At the dielectric-dependent PBE0 level, a Zr$_{0.7}$Er$_{0.3}$O$_{1.85}$ gate dielectric on 4H-SiC (remark: a learned potential made the glass; 4f levels left out) shows a calculated insulator bandgap E$_{g}$ of 5.775 eV.
At the dielectric-dependent PBE0 level, a PTaO$_{5}$ gate dielectric on tungsten diselenide monolayer (remark: a learned potential made the glass; this method failed its lab check) shows a calculated insulator bandgap E$_{g}$ of 6.403 eV.
At the dielectric-dependent PBE0 level, a Hf$_{0.7}$Zn$_{0.3}$O$_{1.7}$ gate dielectric on 4H-SiC (remark: a learned potential made the glass) shows a calculated insulator bandgap E$_{g}$ of 5.577 eV.
According to dielectric-dependent PBE0, amorphous Si0.8Mg0.2O1.8 on InGaP2 (remark: a learned potential made the glass; this method failed its lab check) has a calculated insulator bandgap E$_{g}$ of 8.707 eV.
According to dielectric-dependent PBE0, a Nb$_{2}$Si$_{2}$O$_{9}$ gate dielectric on 4H-SiC (remark: a learned potential made the glass) has a calculated insulator bandgap E$_{g}$ of 6.694 eV.
According to dielectric-dependent PBE0, amorphous Ba0.8La0.2O1.1 on 4H-SiC (remark: a learned potential made the glass) has a calculated insulator bandgap E$_{g}$ of 4.204 eV.
According to dielectric-dependent PBE0, a HfSnO$_{4}$ gate dielectric on gallium nitride (remark: a learned potential made the glass) has a calculated insulator bandgap E$_{g}$ of 4.340 eV.
According to dielectric-dependent PBE0, a Lu$_{0.6}$Zr$_{0.4}$O$_{1.03}$N$_{0.44}$ gate dielectric on gallium nitride (remark: a learned potential made the glass) has a calculated insulator bandgap E$_{g}$ of 3.883 eV.
According to dielectric-dependent PBE0, a P$_{0.6}$Mg$_{0.4}$O$_{1.9}$ gate dielectric on 4H-SiC (remark: a learned potential made the glass) has a calculated insulator bandgap E$_{g}$ of 9.176 eV.
According to dielectric-dependent PBE0, a Sc$_{0.8}$Ta$_{0.2}$O$_{1.7}$ gate dielectric on indium antimonide (remark: a learned potential made the glass; this method failed its lab check) has a calculated insulator bandgap E$_{g}$ of 5.775 eV.
According to dielectric-dependent PBE0, a B$_{0.6}$Al$_{0.4}$O$_{1.5}$ gate dielectric on tungsten diselenide monolayer (remark: a learned potential made the glass; this method failed its lab check) has a calculated insulator bandgap E$_{g}$ of 8.820 eV.
At the dielectric-dependent PBE0 level, a Ga$_{0.7}$Tb$_{0.3}$O$_{1.5}$ gate dielectric on 4H-SiC (remark: a learned potential made the glass; 4f levels left out) shows a calculated insulator bandgap E$_{g}$ of 5.102 eV.
At the dielectric-dependent PBE0 level, a Sc$_{0.5}$Ti$_{0.5}$O$_{1.07}$N$_{0.46}$ gate dielectric on In$_{2}$AsP (remark: a learned potential made the glass; this method failed its lab check) shows a calculated insulator bandgap E$_{g}$ of 3.691 eV.
At the dielectric-dependent PBE0 level, amorphous HfO2 on AlGaAs2 (remark: a learned potential made the glass; this method failed its lab check) shows a calculated insulator bandgap E$_{g}$ of 6.231 eV.
At the dielectric-dependent PBE0 level, a Si$_{0.8}$P$_{0.2}$O$_{2.1}$ gate dielectric on 4H-SiC (remark: a learned potential made the glass) shows a calculated insulator bandgap E$_{g}$ of 9.228 eV.
At the dielectric-dependent PBE0 level, a Dy$_{0.8}$Al$_{0.2}$O$_{1.5}$ gate dielectric on gallium nitride (remark: a learned potential made the glass; 4f levels left out) shows a calculated insulator bandgap E$_{g}$ of 5.734 eV.